{"compound": "AlMe2F adsorbed on α-cristobalite SiO2(101) with 4.9 single silanols per nm²", "system": "non-dissociative adsorption, θ = 0.61 nm⁻²", "method": "r2SCAN+rVV10", "shortest bond from adsorbate Al to surface O [Å]": 1.95, "shortest hydrogen bond (O-H···F, from the surface's H to the acceptor) [Å]": 1.68, "largest change in Al-F bond length on adsorption [Å]": 0.079, "largest change in Al-C bond length on adsorption [Å]": 0.010}